compound, system, method, remark, result
aqueous cleavage of the B-N bond of B(NH2)(OH)-NHB(NH2)2 (a cluster model of boron nitride) by F⁻, "3 additional explicit water molecules, 1 M etchant, associative mechanism", PBE0-D3(BJ)/SMD//B3LYP-D4, this method missed its lab check, "Gibbs free energy of association of the separated reactants into the reactant complex at 25 °C 30.4 kJ mol⁻¹; ΔG of TS1 for B-F bond formation at 25 °C with respect to the separate reactants 83.2 kJ mol⁻¹; relative Gibbs energy of intermediate 1 (adduct, 25 °C, separated reactants = 0) 68.6 kJ mol⁻¹; G(TS2) − G(separated reactants) for H transfer at 25 °C 83.7 kJ mol⁻¹; Gibbs free energy of the second intermediate (adduct) relative to the separated reactants at 25 °C 82.8 kJ mol⁻¹; Gibbs free energy of TS3 (B-N bond cleavage) relative to the separated reactants at 25 °C 93.8 kJ mol⁻¹"
aqueous HCl etch reaction that breaks the In-O bond of [In(OH)3-OSi(OH)3]⁻ (In-silicate model cluster), "reactants plus 3 explicit H2O, preformed etchant complex conc. 1 M, incoming group attaches to the metal first", ωB97M-V/C-PCM//B3LYP-D4, "this method missed its lab check; includes the metal's uptake of water; the metal may hold too few waters; forms with a further bridge, which can be much lower, were left out", "Gibbs free energy of association of the separated reactants into the reactant complex at 25 °C -69.3 kJ mol⁻¹; ΔG of TS1 for In-Cl bond formation at 25 °C with respect to the separate reactants -66.3 kJ mol⁻¹; ΔG(INT1) at 25 °C relative to separated reactants (scissile bond intact, incoming non-water ligand coordinated to the metal) -95.1 kJ mol⁻¹; free energy of the second transition state (2 hydrogen transfers) with respect to the isolated reactants at 25 °C -57.9 kJ mol⁻¹; ΔG(separated reactants → Int2) at 25 °C, with the bond still intact and a new ligand other than water on the metal -82.6 kJ mol⁻¹; Gibbs free energy of TS3 (In-O bond cleavage) relative to the separated reactants at 25 °C -69.7 kJ mol⁻¹"
the aqueous cleavage of the Si-N bond of Si(OH)3-NHSi(CH3)3 (a cluster model of SiCN) by F⁻, "3 further explicit waters, etchant at 1 mol/L, associative path", ωB97M-V/SMD//B3LYP-D4, this method missed its lab check, "Gibbs free energy of association of the separated reactants into the reactant complex at 25 °C 17.0 kJ mol⁻¹; relative Gibbs energy of intermediate 1 (adduct, 25 °C, separated reactants = 0) 41.2 kJ mol⁻¹; G(TS2) − G(separated reactants) for H transfer at 25 °C 68.5 kJ mol⁻¹; Gibbs free energy of the second intermediate (adduct) relative to the separated reactants at 25 °C 52.2 kJ mol⁻¹; Gibbs free energy of TS3 (H transfer) relative to the separated reactants at 25 °C 52.5 kJ mol⁻¹; Gibbs free energy of the third intermediate (adduct) relative to the separated reactants at 25 °C 39.8 kJ mol⁻¹"
wet-etch step in which aqueous F⁻ breaks the Si-O bond of the SiO2 cluster model Si(OH)3-OSi(OH)3, "6 additional explicit water molecules, 1 M etchant, associative mechanism", LC-ωPBE-D3(BJ)/SMD//B3LYP-D4, this method missed its lab check, "Gibbs free energy of association of the separated reactants into the reactant complex at 25 °C -17.3 kJ mol⁻¹; ΔG of TS1 for Si-F bond formation at 25 °C with respect to the separate reactants 22.1 kJ mol⁻¹; G_rel of the intermediate (adduct, 25 °C, separated reactants as reference) 15.6 kJ mol⁻¹; ΔG‡(TS2) with respect to the separated reactants for Si–O bond scission at 25 °C 43.1 kJ mol⁻¹; G(product complex) − G(separated reactants) at 25 °C 11.0 kJ mol⁻¹"
HF-promoted aqueous-phase hydrolysis of the Si-O linkage in the Si(OH)F2-OSiH3 cluster representing SiO2, "3 additional explicit water molecules, 1 M etchant, associative mechanism", PBE0-D3(BJ)/SMD//B3LYP-D4, this method missed its lab check, "Gibbs free energy of association of the separated reactants into the reactant complex at 25 °C 16.5 kJ mol⁻¹; ΔG of TS1 for Si-O bond formation at 25 °C with respect to the separate reactants 45.7 kJ mol⁻¹; relative Gibbs energy of intermediate 1 (adduct, 25 °C, separated reactants = 0) 29.7 kJ mol⁻¹; free energy of the second transition state (3 hydrogen transfers) with respect to the isolated reactants at 25 °C 44.6 kJ mol⁻¹; Gibbs free energy of the second intermediate (adduct) relative to the separated reactants at 25 °C 37.8 kJ mol⁻¹; Gibbs free energy of TS3 (H transfer) relative to the separated reactants at 25 °C 51.2 kJ mol⁻¹"
H3PO4-induced Ge–N bond rupture in the oxidized germanium nitride surface model Ge(OH)3-NH2 under aqueous conditions, "3 additional explicit water molecules, 1 M etchant, associative mechanism", ωB97M-V/C-PCM//B3LYP-D4, this method missed its lab check, "Gibbs free energy of association of the separated reactants into the reactant complex at 25 °C 1.5 kJ mol⁻¹; ΔG of TS1 for Ge-O bond formation at 25 °C with respect to the separate reactants 6.2 kJ mol⁻¹; G_rel of the intermediate (adduct, 25 °C, separated reactants as reference) -43.8 kJ mol⁻¹; ΔG‡(TS2) with respect to the separated reactants for Ge–N bond scission at 25 °C -6.5 kJ mol⁻¹; G(product complex) − G(separated reactants) at 25 °C -46.2 kJ mol⁻¹"
Si–O bond breaking mediated by two HF in the SiO2 model compound Si(OH)3-OSiH3 in water, "explicit solvation by 3 extra waters, 1 molar etchant in preassociated form, associative channel", PBE0-D3(BJ)/SMD//B3LYP-D4, this method missed its lab check, "Gibbs free energy of association of the separated reactants into the reactant complex at 25 °C 16.1 kJ mol⁻¹; ΔG at 25 °C from the separated reactants to the first transition state (Si–F bond formation with hydrogen transfer) 60.8 kJ mol⁻¹; relative Gibbs energy of intermediate 1 (adduct, 25 °C, separated reactants = 0) 41.4 kJ mol⁻¹; free energy of the second transition state (3 hydrogen transfers) with respect to the isolated reactants at 25 °C 46.4 kJ mol⁻¹; Gibbs free energy of the second intermediate (adduct) relative to the separated reactants at 25 °C 44.1 kJ mol⁻¹; G(product complex) − G(separated reactants) at 25 °C 8.3 kJ mol⁻¹"
wet-etch step in which aqueous OH⁻ breaks the Sn-O bond of the SnO2 cluster model Sn(OH)3-OSn(OH)3, "hydrolysis reaction, 3 additional explicit waters, etchant concentration 1 mol/L", ωB97M-V/SMD//B3LYP-D4, "this method missed its lab check; includes the metal's uptake of water; the metal may hold too few waters; forms with a further bridge, which can be much lower, were left out", "Gibbs free energy of association of the separated reactants into the reactant complex at 25 °C -133.4 kJ mol⁻¹; transition-state Gibbs energy with respect to the separated reactants (Sn–O scission, 25 °C) -89.5 kJ mol⁻¹; G(product complex) − G(separated reactants) at 25 °C -95.4 kJ mol⁻¹"
aqueous cleavage of the Si-O bond of Si(OH)3-OGe(OH)3 (a cluster model of SiGe's oxide) by water (helped by H3PO4), "3 additional explicit water molecules, 1 M etchant, associative mechanism", ωB97M-V/SMD//B3LYP-D4, this method missed its lab check, "Gibbs free energy of association of the separated reactants into the reactant complex at 25 °C 18.7 kJ mol⁻¹; relative Gibbs energy of intermediate 1 (adduct, 25 °C, separated reactants = 0) 59.5 kJ mol⁻¹; free energy of the second transition state (2 hydrogen transfers) with respect to the isolated reactants at 25 °C 72.4 kJ mol⁻¹; Gibbs free energy of the second intermediate (adduct) relative to the separated reactants at 25 °C 69.0 kJ mol⁻¹; Gibbs free energy of TS3 (H transfer) relative to the separated reactants at 25 °C 69.8 kJ mol⁻¹; Gibbs free energy of the third intermediate (adduct) relative to the separated reactants at 25 °C 66.2 kJ mol⁻¹"
aqueous cleavage of the Si-F bond of Si(OSiH3)(OH)2-F (a cluster model of fluorinated SiO2) by water, "associative pathway in pure water, 3 extra explicit H2O", ωB97M-V/SMD//B3LYP-D4, this method missed its lab check, "Gibbs free energy of association of the separated reactants into the reactant complex at 25 °C 10.0 kJ mol⁻¹; ΔG of TS1 for Si-O bond formation at 25 °C with respect to the separate reactants 35.9 kJ mol⁻¹; relative Gibbs energy of intermediate 1 (adduct, 25 °C, separated reactants = 0) 29.0 kJ mol⁻¹; G(TS2) − G(separated reactants) for H transfer at 25 °C 49.6 kJ mol⁻¹; Gibbs free energy of the second intermediate (adduct) relative to the separated reactants at 25 °C 48.4 kJ mol⁻¹; Gibbs free energy of TS3 (Si-F bond cleavage) relative to the separated reactants at 25 °C 73.0 kJ mol⁻¹"
aqueous cleavage of the Si-O bond of Si(CH(CH3)2)(OH)2-OSiH3 (a cluster model of a low-k film or a silane's monolayer) by water (helped by H3PO4), "3 additional explicit water molecules, 1 M etchant, associative mechanism", PBE0-D3(BJ)/SMD//B3LYP-D4, this method missed its lab check, "Gibbs free energy of association of the separated reactants into the reactant complex at 25 °C 6.1 kJ mol⁻¹; ΔG at 25 °C from the separated reactants to the first transition state (Si–O bond formation with hydrogen transfer) 98.0 kJ mol⁻¹; G_rel of the intermediate (adduct, 25 °C, separated reactants as reference) 97.3 kJ mol⁻¹; G(product complex) − G(separated reactants) at 25 °C 37.1 kJ mol⁻¹"
aqueous reaction of HF with Si(NH2)2(OH)–NHSiH3 (a molecular model of silicon nitride) to cleave the Si–N linkage, "3 additional explicit water molecules, 1 M etchant, associative mechanism", ωB97M-V/SMD//B3LYP-D4, this method missed its lab check, "Gibbs free energy of association of the separated reactants into the reactant complex at 25 °C -4.0 kJ mol⁻¹; ΔG of TS1 for Si-O bond formation at 25 °C with respect to the separate reactants 17.2 kJ mol⁻¹; relative Gibbs energy of intermediate 1 (adduct, 25 °C, separated reactants = 0) -1.2 kJ mol⁻¹; Gibbs free energy of the second intermediate (adduct) relative to the separated reactants at 25 °C -8.0 kJ mol⁻¹; Gibbs free energy of TS3 (3 H transfers) relative to the separated reactants at 25 °C 15.4 kJ mol⁻¹; Gibbs free energy of the third intermediate (adduct) relative to the separated reactants at 25 °C -47.8 kJ mol⁻¹"
aqueous cleavage of the Si-O bond of SiF3-OB(OH)3⁻ (a cluster model of borosilicate glass) by water (helped by H3PO4), "3 additional explicit water molecules, 1 M etchant, associative mechanism", ωB97M-V/C-PCM//B3LYP-D4, this method missed its lab check, "Gibbs free energy of association of the separated reactants into the reactant complex at 25 °C -7.9 kJ mol⁻¹; ΔG of TS1 for Si-O bond formation at 25 °C with respect to the separate reactants 13.0 kJ mol⁻¹; relative Gibbs energy of intermediate 1 (adduct, 25 °C, separated reactants = 0) 3.6 kJ mol⁻¹; G(TS2) − G(separated reactants) for H transfer at 25 °C 20.9 kJ mol⁻¹; Gibbs free energy of the second intermediate (adduct) relative to the separated reactants at 25 °C -5.1 kJ mol⁻¹; Gibbs free energy of TS3 (H transfer) relative to the separated reactants at 25 °C 9.3 kJ mol⁻¹"
HF2⁻-induced Si–C bond scission in Si(OSiH3)(OH)2–CH3 (low-k OSG cluster model) in aqueous solution, "3 additional explicit water molecules, 1 M etchant, associative mechanism", r2SCAN-D4/SMD//B3LYP-D4, this method missed its lab check, "Gibbs free energy of association of the separated reactants into the reactant complex at 25 °C 5.6 kJ mol⁻¹; ΔG at 25 °C from the separated reactants to the first transition state (Si–F bond formation with hydrogen transfer) 95.6 kJ mol⁻¹; G_rel of the intermediate (adduct, 25 °C, separated reactants as reference) 43.9 kJ mol⁻¹; Gibbs free energy of TS2 (Si–C bond cleavage with H transfer) relative to the separated reactants at 25 °C 140.3 kJ mol⁻¹; G(product complex) − G(separated reactants) at 25 °C -96.9 kJ mol⁻¹"
the aqueous cleavage of the Y-O bond of Y(OH)2(H2O)-OSi(OH)3 (a cluster model of a silicate of Y) by OH⁻, "3 further explicit waters, etchant at 1 mol/L, hydrolysis", PBE0-D3(BJ)/SMD//B3LYP-D4, "this method missed its lab check; includes the metal's uptake of water; the metal may hold too few waters; forms with a further bridge, which can be much lower, were left out", "Gibbs free energy of association of the separated reactants into the reactant complex at 25 °C -47.4 kJ mol⁻¹; transition-state Gibbs energy with respect to the separated reactants (Y–O scission, 25 °C) -22.9 kJ mol⁻¹; G(product complex) − G(separated reactants) at 25 °C -27.2 kJ mol⁻¹"
wet-etch step in which aqueous OH⁻ breaks the Sc-O bond of the Sc2O3 cluster model Sc(OH)F(H2O)-OSc(OH)2(H2O), "hydrolysis reaction, 3 additional explicit waters, etchant concentration 1 mol/L", r2SCAN-D4/SMD//B3LYP-D4, "this method missed its lab check; includes the metal's uptake of water; the metal may hold too few waters; forms with a further bridge, which can be much lower, were left out", "Gibbs free energy of association of the separated reactants into the reactant complex at 25 °C -93.6 kJ mol⁻¹; transition-state Gibbs energy with respect to the separated reactants (Sc–O scission, 25 °C) -55.6 kJ mol⁻¹; G(product complex) − G(separated reactants) at 25 °C -61.8 kJ mol⁻¹"